DFT results

r2SCAN meta-GGA predicts that LiBF4 (space group I-42m, No. 121) has a density ρ of 2.52 g/cm^3 and a cohesive energy E_c of 5.03 eV atom⁻¹. When LiBF4 (orthorhombic) is measured, the density is 1.967 g/cm³.

DFT (PBEsol) predicts that KBF4 (space group I-42m) has a density ρ of 2.22 g/cm^3. As measured, KBF4 (Pnma) has a density of 2.505 g/cm³ (293 K).

r2SCAN meta-GGA predicts that NaAu4Cd2 (space group I4/mmm, No. 139) has a density ρ of 12.31 g/cm^3, a signed distance to the hull of all other phases (positive above) of 12 meV atom⁻¹, a cohesive energy E_c of 2.69 eV atom⁻¹ and a DOS at E_F of 0.20 per eV per atom.

r²SCAN+rVV10 predicts that Ni2TaTe3 (space group P21/m, No. 11) has a density ρ of 8.28 g/cm^3, a signed distance to the hull of all other phases (positive above) of 0 meV atom⁻¹, a cohesive energy E_c of 4.66 eV atom⁻¹ and a DOS at E_F of 0.38 per eV per atom.

r2SCAN meta-GGA predicts that Li2CaMg2Cd5 (space group P4/mmm, No. 123) has a density ρ of 5.24 g/cm^3, a signed distance to the hull of all other phases (positive above) of 42 meV atom⁻¹, a cohesive energy E_c of 1.61 eV atom⁻¹ and a DOS at E_F of 0.31 per eV per atom.

r2SCAN meta-GGA gives SrCa3Pt (space group Amm2, No. 38) a density ρ of 3.46 g/cm^3, a signed distance to the hull of all other phases (positive above) of 52 meV atom⁻¹, a cohesive energy E_c of 3.21 eV atom⁻¹ and a DOS at E_F of 0.58 per eV per atom.

r2SCAN meta-GGA predicts that LaYCF (space group P-3m1, No. 164) has a density ρ of 5.52 g/cm^3, a signed distance to the hull of all other phases (positive above) of 32 meV atom⁻¹, a cohesive energy E_c of 5.88 eV atom⁻¹ and a DOS at E_F of 0.38 per eV per atom.

r2SCAN meta-GGA predicts that Li6Zr4S11 (space group P-1, No. 2) has a density ρ of 3.19 g/cm^3 and a cohesive energy E_c of 4.78 eV atom⁻¹.